Within r2SCAN+rVV10, a gain peak (mostly the Si-H stretch of SiH bonded to three Si) in the infrared difference spectrum (after less before, reacting groups only, field normal to the surface, 20 cm-1 line width) of the step SiHCl3(g) → SiHCl2* + Cl* (at two bonded surface atoms (bare Si and bare Si)) on otherwise hydrogen-terminated Si(110) surface (cell area 1.3 nm²) (remark: not checked against measurements; this method's intensities are noisy on Si and Ge, and weak ones by twofold or more; the product may have lower forms) is found to have an IR intensity increase ΔI per cell, as one line of the same peak height of 14 km/mol.
A gain peak (mostly the O-H stretch of OH bonded to two Al) in the infrared difference spectrum (after less before, reacting groups only, field normal to the surface, 20 cm-1 line width) of the step O-H* + Hf(MeCp)2Me(OMe) → O-Hf(MeCp)2(OMe)* + CH4 on hydroxylated α-Al2O3(0001) surface with 15.3 bridging OH groups per nm² (cell area 1.4 nm²) was studied in r2SCAN+rVV10 (remark: not checked against measurements; the product may have lower forms), where its IR intensity increase ΔI per cell, as one line of the same peak height equals 18 km/mol.
A gain peak (mostly the bend of NH bonded to two Si) in the infrared difference spectrum (after less before, reacting groups only, field normal to the surface, 20 cm-1 line width) of the step N-H* + Hf(NMe2)4 → N-Hf(NMe2)3* + HNMe2 on β-Si3N4(0001) with 6.0 NH2 and 6.0 NH per nm² (1.5 nm² cell) was studied in r2SCAN+rVV10 (remark: not checked against measurements; the product may have lower forms), where its IR intensity increase ΔI per cell, as one line of the same peak height equals 32 km/mol.
Within r2SCAN+rVV10, a gain peak (mostly the Ge-H stretch of GeH bonded to three Ge) in the infrared difference spectrum (after less before, reacting groups only, field normal to the surface, 20 cm-1 line width) of the step AsH3(g) → AsH2* + H* (at two bonded surface atoms (bare Ge and bare Ge)) on otherwise H-covered Ge(110) (1.4 nm² cell) (remark: not checked against measurements; this method's intensities are noisy on Si and Ge, and weak ones by twofold or more; the product may have lower forms) is found to have an IR intensity increase ΔI per cell, as one line of the same peak height of 24 km/mol.
Within r2SCAN+rVV10, a gain peak (mostly the antisymmetric N-C stretch of CH3 bonded to N) in the infrared difference spectrum (after less before, reacting groups only, field normal to the surface, 20 cm-1 line width) of the step Si-H* + Hf(NMe2)4 → Si-Hf(NMe2)3* + HNMe2 on H-terminated Si0.5Ge0.5(100)-(2×1) (one H per dimer atom) (cell area 1.2 nm²) (remark: not checked against measurements; this method's intensities are noisy on Si and Ge, and weak ones by twofold or more; one random arrangement of the alloy; the product may have lower forms) is found to have an IR intensity increase ΔI per cell, as one line of the same peak height of 16 km/mol.
A gain peak (mostly the umbrella of CH3 bonded to O) in the infrared difference spectrum (after less before, reacting groups only, field normal to the surface, 20 cm-1 line width) of the step O-H* + Hf(OMe)4 → O-Hf(OMe)3* + MeOH on hydroxylated monoclinic HfO2(-111) with terminal and bridging OH densities of 2.3 and 2.3 nm⁻² respectively (cell area 1.3 nm²) was studied in r2SCAN+rVV10 (remark: not checked against measurements; the product may have lower forms), where its IR intensity increase ΔI per cell, as one line of the same peak height equals 2.3 km/mol.
A gain peak (mostly the antisymmetric N-H stretch of NH2 bonded to Hf and N) in the infrared difference spectrum (after less before, reacting groups only, field normal to the surface, 20 cm-1 line width) of the step O-HfCl3* + N2H4 → O-HfCl2(NHNH2)* + HCl (earlier: HfCl4 binds at O-H and loses Cl as HCl) on hydroxylated (101) face of α-cristobalite SiO2 with 4.9 OH nm⁻² present as single silanols (cell area 1.6 nm²) was studied in r2SCAN+rVV10 (remark: not checked against measurements; the product may have lower forms), where its IR intensity increase ΔI per cell, as one line of the same peak height equals 4.9 km/mol.
A gain peak (mostly the antisymmetric C-H stretch of CH3 bonded to Si; the lower in wavenumber of 2 such) in the infrared difference spectrum (after less before, reacting groups only, field normal to the surface, 20 cm-1 line width) of the step N-H* + SiMe3(NMe2) → N-SiMe3* + HNMe2 on AlN(10-10) fully covered with Al–NH2 and N–H groups (one adsorbate per top-layer Al or N) (cell area 0.9 nm²) was studied in r2SCAN+rVV10 (remark: not checked against measurements; the product may have lower forms), where its IR intensity increase ΔI per cell, as one line of the same peak height equals 12 km/mol.
A gain peak (mostly the Si-H stretch of SiH bonded to Ge and two Si) in the infrared difference spectrum (after less before, reacting groups only, field normal to the surface, 20 cm-1 line width) of the step SiH2Cl2(g) → SiHCl2* + H* (at the two atoms of one dimer (bare Si and bare Si)) on clean Si0.75Ge0.25(001)-2×1 (cell area 2.4 nm²) was studied in r2SCAN+rVV10 (remark: not checked against measurements; this method's intensities are noisy on Si and Ge, and weak ones by twofold or more; the product may have lower forms), where its IR intensity increase ΔI per cell, as one line of the same peak height equals 7.3 km/mol.